Calculated properties

Q: What does r²SCAN+rVV10 give for Sn$_{5}$Pb$_{3}$O$_{12}$ (space group P1)?
A: The energy of mixing ΔE$_{mix}$ (reference states: Pb$_{2}$O$_{3}$ and Sn$_{2}$O$_{3}$, both in space group P21/c) is 64.09 meV atom⁻¹.